Computed values

With r²SCAN, we obtain for Pt2RhMg3 [P4/mmm] an average Bader volume of Mg of 5.0 Å3, an average Bader volume of Rh of 24.1 Å3 and an average Bader volume of Pt of 25.8 Å3.

With r²SCAN, we obtain for Pt9IrMg2 [P4/mmm] an avg. Bader charge (Mg) of 1.66 e, an avg. Bader charge (Ir) of 0.19 e and an avg. Bader charge (Pt) of -0.39 e.

Calculations on C10H16O2 [Cc] with r2SCAN+rVV10 yield an electron DOS mass mde of 12 mₑ, a CB effective density of states at 300 K of 9.9e+20 cm^-3, a CB1–CB2 separation of 0.00 eV, an effective mass of holes of 13 mₑ, a density of states effective mass of holes of 11 mₑ and a valence band effective density of states Nv at 300 K of 9.3e+20 cm^-3.

Calculations on Ce2GeCl2 [P-3m1] with r2SCAN+rVV10 yield an electron DOS mass mde of 0.67 mₑ, a CB effective density of states at 300 K of 1.4e+19 cm^-3, an energy difference from the first conduction band to the next with the same spin of 0.64 eV, a spin splitting between the conduction band edges of 0.22 eV, an effective mass of holes of 37 mₑ and a density of states effective mass of holes of 30 mₑ.

With r²SCAN, we obtain for AgK2P4O12 [Cc] a magnetic moment per atom of 0.05 μ_B/atom.

With r2SCAN+rVV10, we obtain for C12H9Br3N2Zn [P-1] a number of electrons in occupied 2p states per C atom of 2.7, an occupied C 2p band center relative to the valence band maximum of -4.99 eV, a number of electrons in occupied 4p states per Br atom of 5.4 and an occupied Br 4p band center relative to the valence band maximum of -1.33 eV.

Calculations on Bi4Sb2S9 [C2/c] with r2SCAN+rVV10 yield an electron DOS mass mde of 0.59 mₑ, a CB effective density of states at 300 K of 1.1e+19 cm^-3, a CB1–CB2 separation of 0.05 eV, an effective mass of holes of 1.2 mₑ, a density of states effective mass of holes of 1.8 mₑ and a valence band effective density of states Nv at 300 K of 6.1e+19 cm^-3.

Calculations on Na2Pb3Cl8 [C2/m] with r2SCAN+rVV10 yield an energy above the convex hull of 86 meV/atom, a cohesive energy (E_coh) of 3.29 eV per atom, a calculated density of 4.15 g/cm3 and an energy of formation including the spin-orbit interaction of -1.517 eV per atom.

Calculations on MnCO3 [P2/c] with r2SCAN+U yield a magnetic moment per atom of 0.00 μ_B/atom.

With r²SCAN, we obtain for RuIrP [F-43m] a Drude plasma frequency of 8.19 eV, a √⟨v_F²⟩ of 6.72 ×10⁵ m/s and a figure of merit ρ0λ of 5.39 ×10⁻¹⁶ Ω m².

With r2SCAN+rVV10 shifted to the HSE06 gap, we obtain for Nb4AlTe8 [R3m] an ordinary refractive index at 589 nm of 3.13 and an index of refraction for c-polarized light (589 nm) of 3.31.

With r²SCAN, we obtain for PtCr2MoN [P4/mmm] an abs(m_spin) on Cr (SOC) of 2.18 Bohr magnetons.

Calculations on CoCuF5 [Immm] with r2SCAN+U yield an avg. Bader charge (Cu) of 1.49 e, an avg. Bader charge (Co) of 1.96 e and an avg. Bader charge (F) of -0.69 e.

With HSE06, we obtain for IrCrGdO6 [P-31c] a calculated Eg^dir of 1.02 eV.

With r²SCAN, we obtain for CsBaAu3H6 [R3] a calculated VBM–CBM gap of 2.93 eV.

Calculations on Nb3VP6O24 [P1] with r2SCAN+U yield a magnetic moment per atom of 0.06 μ_B/atom.

With r²SCAN, we obtain for Ga5CoSc3 [Amm2] a Co–Ga nearest-neighbor distance of 2.41 Å, a Ga–Ga nearest-neighbor distance of 2.60 Å and a Sc–Ga nearest-neighbor distance of 2.76 Å.

Calculations on Zn3Cr2Ti4C3 [C2/c] with r²SCAN yield a formation energy per atom of -0.45 eV per atom.

Calculations on GaPt4Si3 [Pm] with r²SCAN yield an optical absorption per unit volume of a small spherical particle in water between 400 and 700 nm of 9.6 μm²/μm³ and an optical absorption per unit volume of a small spherical particle in water between 700 and 1350 nm of 6.5 μm²/μm³.

Calculations on NiTaRb2Se4 [Fddd] with r2SCAN+rVV10 yield a number of electrons in occupied 4p states per Rb atom of 6.0, an occupied Rb 4p band center relative to the valence band maximum of -11.34 eV, a number of electrons in occupied 3d states per Ni atom of 8.7, an occupied Ni 3d band center relative to the valence band maximum of -1.66 eV, a number of electrons in occupied 5d states per Ta atom of 3.9 and a number of electrons in occupied 4p states per Se atom of 4.7.

Calculations on Mo6TmSe8 [R-3] with r²SCAN yield a λ at the reflectance dip of 400 nm and a R at the reflectance dip of 41 %.

With r2SCAN+rVV10, we obtain for Na5CsSe3 [Cmcm] an electron effective mass along [001] of 0.25 mₑ, a me*[010] of 0.26 mₑ and an electron effective mass along the a axis of 0.27 mₑ.

Calculations on Mn2RhPd [Cmmm] with r²SCAN yield a PDOS(EF) of manganese 3d orbitals per eV per atom of Mn of 0.29, a PDOS(EF) of rhodium 4d orbitals per eV per atom of Rh of 0.90 and a PDOS(EF) of palladium 4d orbitals per eV per atom of Pd of 0.26.

Calculations on RuGd2B6 [Pbam] with r²SCAN yield an elastic constant C44 of 181 GPa, an elastic constant C55 of 188 GPa and an elastic constant C66 of 196 GPa.